## tetragonal Hf2RuSi2 (space group P4/mbm)
r²SCAN results
volume: 16.2 Å³/atom

## tetragonal PtRh4Ta5 (space group P4/mmm)
r²SCAN results
shear modulus μ: 94.7 GPa
E: 253 GPa
Poisson's ratio σ: 0.34
D_calc: 16 g/cm^3
inverse volume compressibility: 258 GPa
Ranganathan–Ostoja-Starzewski anisotropy index: 1.5

## hexagonal Al2CaNi3 (space group P6/mmm)
r²SCAN results
remark: metallic, and in good metals electrons carry most of the heat
bulk/shear modulus ratio: 1.62
longitudinal sound velocity: 6.48 km/s
transverse elastic wave velocity vt: 3.77 km/s
Debye sound velocity vD: 4.19 km/s
TD: 507 K
κph,min: 1.3 W m⁻¹ K⁻¹

## monoclinic CrMg2O6Sb (space group P2_1/m)
r2SCAN+U results
ΔE_hull: 92 meV per atom
D_calc: 5.20 g/cm^3
E_form (SOC): -2.361 eV atom⁻¹

## cubic Cu6InSc12 (space group Im-3)
r²SCAN results
scandium 3d density of states at the Fermi energy per eV per scandium atom: 0.51
copper 3d density of states at the Fermi energy per eV per copper atom: 0.069
indium 5s density of states at the Fermi energy per eV per indium atom: 0.012
indium 5p density of states at the Fermi energy per eV per indium atom: 0.16

## tetragonal CsMnNa2O4 (space group I-42m)
r2SCAN+U results
ab-plane hole mass: 3.3 m₀
hole eff. mass (c direction): 1.6 m₀

## tetragonal Co4GaNi15 (space group P4/mmm)
r²SCAN results
nearest-neighbour bond length d(Co–Ni): 2.46 Å
nearest-neighbour bond length d(Ni–Ga): 2.47 Å

## orthorhombic Ru5Ta2V (space group Pbam)
r²SCAN results
ħω_p: 3.27 eV
rms electron group velocity at EF: 4.14 ×10⁵ m/s
ρ0λ product: 20.6 ×10⁻¹⁶ Ω m²
plasma frequency along the direction where it is lowest: 2.73 eV
maximum plasma frequency: 3.51 eV
figure of merit ρλ along the optimal transport axis: 17.9 ×10⁻¹⁶ Ω m²

## monoclinic InMnTe3Ti (space group P2_1/m)
r2SCAN+rVV10 results
absolute local spin moment on Mn including SOC: 4.04 Bohr magnetons
absolute local spin moment on Ti including SOC: 0.83 Bohr magnetons

## CsRbTiBr6 (space group P312)
r2SCAN+rVV10 results
energy spacing of the two uppermost valence bands: 0.00 eV

## Na2CrPuSe4 (space group P2/m)
HSE06 results
calculated Eg^dir: 0.58 eV

## triclinic BaF6La (space group P-1)
r²SCAN results
bulk/shear modulus ratio: 2.81
longitudinal sound velocity: 4.17 km/s
transverse elastic wave velocity vt: 2.05 km/s
Debye sound velocity vD: 2.30 km/s
TD: 272 K
κph,min: 0.73 W m⁻¹ K⁻¹